Computed values

crystal & system & method & remark & areal density of contacts from the film's O to the electrode's Cu [per nm²] & shortest length of contacts from the film's O to the electrode's Cu [Å] & mean length of contacts from the film's O to the electrode's Cu [Å] & areal density of contacts from the film's Hf to the electrode's Cu [per nm²] & shortest length of contacts from the film's Hf to the electrode's Cu [Å] & mean length of contacts from the film's Hf to the electrode's Cu [Å] \\
\hline
shorted FeCAP made of (001)-oriented Pca21 Hf0.5Zr0.5O2 and Cu(110) electrodes & 8 cation planes thick, ordered alloy, fcc Cu strained to fit the film, abrupt single-domain model, polarization counted from cubic fluorite, at the interface that the polarization points toward & r²SCAN+rVV10 & not checked against measurements; the film reconstructed here & 5.7 & 2.03 & 2.05 & 13.3 & 2.75 & 3.06 \\